Calculated properties

r²SCAN+rVV10 gives the etch step (*Ge)(*GeH)GeF2 + HCl(g) → (*GeH)GeClF2 + *GeH (HCl breaking the Ge-Ge back bond; once the site has reacted with 1 HF) on H-covered Ge(110) with one adatom bound to each topmost Ge (1.36 nm² cell) (remark: not checked against measurements) a ΔE_ads prior to reaction (< 0 when bound) of -0.29 eV and a reaction energy from separated reactants to product of -0.66 eV.

RPBE//r²SCAN+rVV10 predicts that the etch step (*Si)2(*SiH)Si• + Cl2(g) → (*Si)2(*SiH)SiCl + Cl(g) (the dangling bond taking Cl from Cl2) on hydrogen-passivated Si(100)-2×1 surface with one hydrogen atom on each dimer atom (1.18 nm² cell) (remark: not checked against measurements; without the halogen atom's spin-orbit coupling) has a ΔE_ads prior to reaction (< 0 when bound) of 0.11 eV.

HSE06-D3(BJ)//r²SCAN+rVV10 predicts that the reaction O-Zr(MeCp)2(OMe)* + NH3 → O-Zr(MeCp)2(NH2)* + MeOH (co-reactant's ligand exchange; following O-H* + Zr(MeCp)2Me(OMe) → O-Zr(MeCp)2(OMe)* + CH4; the grafted Zr is bonded to one O of the surface) on α-cristobalite SiO2(101) with 4.9 single silanols per nm² (1.63 nm² cell) (remark: not checked against measurements) has a ΔE_ads of the pre-reaction complex (negative when bound) of -0.52 eV, a ΔE_rxn (separated reactants → separated products) of 0.72 eV, a ΔE_rxn from separated reactants to products still adsorbed on the surface of -0.15 eV and a ΔE_des (gaseous product) of 0.87 eV.

HSE06-D3(BJ)//r²SCAN+rVV10 with a CCSD(T) cluster correction gives the reaction N-SiH(NH2)2* + NH3 → N-Si(NH2)3* + H2 (co-reactant's ligand exchange; following N-H* + SiH2Cl2 → N-SiH2Cl* + HCl and then N-SiH2Cl* + NH3 → N-SiH2(NH2)* + HCl and then N-SiH2(NH2)* + NH3 → N-SiH(NH2)2* + H2; the grafted Si is bonded to one NH of the surface) on β-Si3N4(0001) with 6.0 NH2 and 6.0 NH per nm² (1.50 nm² cell) (remark: not checked against measurements) a ΔE_ads of the pre-reaction complex (negative when bound) of -0.36 eV, a ΔE_rxn (separated reactants → separated products) of -0.48 eV, a ΔE_rxn from separated reactants to products still adsorbed on the surface of -0.56 eV and a ΔE_des (gaseous product) of 0.08 eV.